DFT results

compound; symmetry; method; result
Co2GaGe; P-6m2; r2SCAN; "density 8.62 g/cm³; energy above competing phases 156 meV/atom; cohesive energy 4.03 eV/atom; states at Fermi level 0.38 per eV per atom"
HfW4C5; R-3m; r2SCAN; formation energy -0.3 eV/atom
MgMoF8; P-3; r2SCAN+rVV10; calculated band gap 4.0 eV
MnCo3Al4; P4/mmm; r2SCAN; formation energy -0.4 eV/atom
Li3O; Pmmn; r2SCAN; volume 12 Å³/atom
ScSnSbS5; P21/m; r2SCAN+rVV10; net magnetic moment 0.0 μB/atom
Mn3Si6O16; P-1; r2SCAN+U+rVV10; "shear modulus 32 GPa; Young's modulus 82 GPa"
VCo8Al7; Pm-3m; r2SCAN; "density 6.41 g/cm³; energy above competing phases 10 meV/atom; cohesive energy 4.73 eV/atom; states at Fermi level 0.32 per eV per atom"
Mn3Zn2Ge5; Cmmm; r2SCAN; "largest atomic moment 3.84 μB; magnetisation 0.01 T; size of the spin polarisation at Fermi level 6 %; lead of parallel spins over the best other order -76 meV per magnetic atom"
V4Si4O13; P-1; r2SCAN+U; "largest atomic moment 2.21 μB; magnetisation 0.00 T; lead of parallel spins over the best other order -10 meV per magnetic atom"
Sc3Si4Bi3; Pmm2; r2SCAN+rVV10; formation energy -0.5 eV/atom
Li6Ni2CuN3; R-3; r2SCAN; "density 3.45 g/cm³; cohesive energy 3.47 eV/atom; states at Fermi level 0.029 per eV per atom"